Calculated properties

1. amorphous InGaZnO4 (cooled at 3 K/ps), O atom (bonded to 1 In and 2 Ga; 3.16 Å from the defect) at an O vacancy (charge +2; the missing O was bonded to 1 In, 1 Ga and 1 Zn; nearest metals Ga at 2.2 Å, In at 2.3 Å, Zn at 2.3 Å, Zn at 2.7 Å and Zn at 3.2 Å): HSE06 on r²SCAN geometries (remark: such values missed their lab check; a learned potential made the glass) ¹⁷O QCC (C_Q) 5.14 MHz